first intermediate in the aqueous cleavage of the Si-H bond of SiH3-H by water (helped by NH3), 3 further explicit waters, etchant at 1 mol/L, associative path; at this point: adduct; ωB97M-V/SMD//B3LYP-D4; Wiberg bond order (WBO) of the silicon–hydrogen bond to the leaving group 0.80; IAO partial charge of the central Si 0.66 e; leaving-hydrogen IAO charge -0.29 e; bond order (Wiberg) of the new Si–O linkage 0.33
first transition state in the aqueous oxidation of the Si-H bond of SiH(GeH3)2-H (a cluster model of SiGe) by ClO⁻, 3 further explicit waters, etchant at 1 mol/L, multistep oxidation; at this point: Si-O forms; ωB97M-V/SMD//B3LYP-D4; Wiberg bond order (WBO) of the silicon–hydrogen bond to the leaving group 0.94; IAO partial charge of the central Si 0.42 e; leaving-hydrogen IAO charge -0.14 e; WBI(Si–O, forming) 0.17
the transition state in the aqueous oxidation of the Si-H bond of Si-H at a corner of a ten-atom cage cut from silicon and capped with H, as on a (111) face (a cluster model of silicon) by H2O2 with HF, 3 further explicit waters, etchant at 1 mol/L, its parts already together, one-step oxidation; at this point: Si-O forms, H-O forms, Si-H breaks, O-O breaks and 4 H transfers; ωB97M-V/SMD//B3LYP-D4; Wiberg bond order (WBO) of the silicon–hydrogen bond to the leaving group 0.71; IAO partial charge of the central Si 0.35 e; leaving-hydrogen IAO charge -0.10 e; WBI(Si–O, forming) 0.38